crystal; system; functional; VBM depth below vacuum [eV]
MoO2; 2D form; HSE06; 7.33